First-principles data

| Formula | Space group | Theory | net magnetization [μB per atom] |
|---|---|---|---|
| NiCo4 | P63/mmc | DFT-r2SCAN | 1.57 |